First-principles data

| Compound | Symmetry | System | Theory | Remark | Result |
|---|---|---|---|---|---|
| AlZr₃CN | P3̄m1, trigonal | neutral missing zirconium atom (next to 3 C), 36-site supercell, all Δμ = 0 relative to the elemental phases | N12 | doubtful: it includes the strain energy of another functional's geometry | formation energy E_f 6.2 eV |
| Nb₃Ti | Fm3̄m, cubic | titanium-site scandium, substituted fraction x = 1/8 | DFT-r2SCAN | - | DOS near EF (about ±0.4 eV) 1.570 states/eV per atom |
| Mg2Cd3S4Te | I-4m2 | - | DFT-PBEsol | - | GH 16.27 GPa; E_VRH 44.40 GPa; second-order elastic constant C11 85.49 GPa; second-order elastic constant C12 35.74 GPa |
| ScAlCl6 | R3 | sheet, 2 layers | DFT-r2SCAN | - | valence band maximum below the vacuum level 8.4 eV |
| VZrAt₆ | P3̄1m, trigonal | neutral zirconium self-interstitial, 24-site supercell, all Δμ = 0 relative to the elemental phases | DFT-PBEsol | doubtful: it includes the strain energy of another functional's geometry | formation energy E_f 0.9 eV |
| Ca2IrO4 | Cmmm | neutral Ir-on-Ca antisite, 28-atom cell | DFT-PBEsol | - | DOS near EF (about ±0.4 eV) 0.371 states/eV per atom |
| ZnPt₂Y | P4/mmm, tetragonal | neutral missing yttrium atom, 32-site supercell, all Δμ = 0 relative to the elemental phases | optB88-vdW | doubtful: it includes the strain energy of another functional's geometry | formation energy E_f 3.7 eV |
| Pb₅GeSe₆ | P6̄2m, hexagonal | - | PET-OMat-S (machine-learned potential) | - | GH 16.01 GPa; E_VRH 42.94 GPa; maximum zone-centre vibrational frequency of the computational cell 154.3 cm⁻¹; ν_VRH 0.341; speed of sound (longitudinal, polycrystalline) 2.961 km s⁻¹; polycrystalline shear wave velocity 1.455 km s⁻¹ |
| W₃LuLaO₁₂ | Cc, monoclinic | - | LAK | doubtful: it includes the strain energy of another functional's geometry | formation energy -2.9 eV atom⁻¹ |
| ordered Cs₀.₅Rb₀.₅NaSe | P4mm, tetragonal | sodium-site strontium, substituted fraction x = 1/8 | PET-OMat-S (machine-learned potential) | - | substitution energy E_sub -0.1 eV |
| ordered LaAl₀.₇₅In₀.₂₅Se₂ | Cm, monoclinic | - | DFT-r2SCAN | - | volume 25 Å^3/atom |
| VMo2 | Cmcm | (010) surface, 13.0 Å film | GAM | - | DOS near EF (about ±0.2 eV) 0.763 states/eV per atom |